Calculated properties

At the EAM (force field) level, Au (gold) [Fm-3m] shows a shear modulus (VRH average) of 30.07 GPa, a VRH-averaged elastic modulus E of 84.44 GPa, a C11 of 168.8 GPa, a C12 of 135.3 GPa, a C44 of 44.50 GPa and a VRH Poisson's ratio of 0.404. Measurements on Au (Fm-3m) find a shear modulus of 27 GPa (fcc), a Young's modulus of 78 GPa (isotropic), a C11 of 186 GPa (fcc, single crystal, 298 K), a C12 of 157 GPa (fcc, single crystal, 298 K), a C44 of 42.6 GPa (single crystal, 300 K) and a Poisson's ratio of 0.424 (fcc (A1)). At the PET-OMAD-S (machine-learned potential) level, C15 LuRh2 [Fd-3m] shows a shear modulus (VRH average) of 65.83 GPa, a VRH-averaged elastic modulus E of 174.9 GPa, a C11 of 234.2 GPa, a C12 of 137.6 GPa, a C44 of 81.03 GPa and a VRH Poisson's ratio of 0.328. At the PET-OMAD-S (machine-learned potential) level, SrCd3O4 [Pm-3m] shows a shear modulus (VRH average) of 56.10 GPa, a VRH-averaged elastic modulus E of 146.2 GPa, a highest Γ-point phonon frequency of the simulation cell of 434.6 cm^-1, an excess enthalpy over a mechanical mixture of Fm-3m CdO and Fm-3m SrO of 29.85 meV per atom, a VRH Poisson's ratio of 0.303 and an aggregate compressional wave velocity V_P of 5.210 km s⁻¹. At the PET-OMAD-S (machine-learned potential) level, NbMo2 [I4/mmm] shows a shear modulus (VRH average) of 79.21 GPa, a VRH-averaged elastic modulus E of 212.6 GPa, a C11 of 376.4 GPa, a C12 of 147.1 GPa, a C13 of 151.0 GPa and a C33 of 362.7 GPa. According to PET-OMAD-S (machine-learned potential), In2AlSb3 [Imm2] has a shear modulus (VRH average) of 22.60 GPa, a VRH-averaged elastic modulus E of 58.15 GPa, a VRH Poisson's ratio of 0.287, a hardness (Vickers, empirical estimate) of 3.412 GPa, an aggregate compressional wave velocity V_P of 3.782 km s⁻¹ and a S-wave velocity of the polycrystalline material of 2.068 km s⁻¹. According to SevenNet-l3i5 (machine-learned potential), Hf2ZrNbN4 [I-4m2] has a shear modulus (VRH average) of 103.4 GPa, a VRH-averaged elastic modulus E of 275.4 GPa, a C11 of 483.1 GPa, a C12 of 174.4 GPa, a C13 of 158.6 GPa and a C33 of 499.6 GPa. According to PET-OMAD-S (machine-learned potential), Li2AgAl [F-43m] has a shear modulus (VRH average) of 26.63 GPa, a VRH-averaged elastic modulus E of 68.35 GPa, a C11 of 67.36 GPa, a C12 of 45.10 GPa, a C44 of 47.12 GPa and a VRH Poisson's ratio of 0.283. At the DFT-PBEsol level, O3-NaRhO2 [R-3m] shows a shear modulus (VRH average) of 70.20 GPa, a VRH-averaged elastic modulus E of 178.4 GPa, a C11 of 283.1 GPa, a C12 of 92.25 GPa, a C13 of 74.52 GPa and a C33 of 162.7 GPa.